DFT results

the gas-phase cleavage of ScCl2(NiPr2)⁺ into ScCl2 and the rearranged NiPr2⁺ cation was studied in ωB97M-V//ωB97X-D3(BJ) (remark: not checked against measurements), where its energy change on dissociation at 0 K equals 0.80 eV. Within ωB97M-V//ωB97X-D3(BJ), the gas-phase dissociation Nb(SiMe3)Cl4⁻ → NbCl4⁻ + SiMe3 (remark: not checked against measurements) is found to have an energy change on dissociation at 0 K of 1.69 eV.